Calculated properties

ωB97M-V//ωB97X-D3(BJ) run on F⁺ fragment ion production via e⁻ + SnOF → SnO + F⁺ + 2e⁻ in the gas phase (remark: not checked against measurements; unsure, as CCSD(T) disagrees) finished: thermochemical reaction threshold ΔE(0 K) = 20.55 eV
LAK with a full core hole on r2SCAN geometries run on In-Zn-O in the amorphous phase (In:Zn at. ratio 1:3), O atom (neighbours Zn at 1.91 Å (which has 3 O), Zn at 2.01 Å (4 O), Zn at 2.08 Å (4 O), Zn at 2.11 Å (4 O), Zn at 2.47 Å (5 O)), defect-free, melt-quenched sample 3, broadened by 1 eV, energy scale aligned to the experimental peak of ZnO (remark: such values missed their lab check; a learned potential made the glass) finished: oxygen K-edge XAS onset (0.25 Mb cross-section threshold) = 531.74 eV, spectral centroid Ec of the oxygen K-edge absorption in the range 528 to 548 eV = 538.44 eV, X-ray absorption peak energy Ep (O K edge, 1st of 3 peaks) = 533.4 eV, energy of the 2nd of 3 maxima in the oxygen K-edge X-ray absorption spectrum = 543.1 eV, position of the 3rd of 3 oxygen K-edge X-ray absorption peaks = 547.2 eV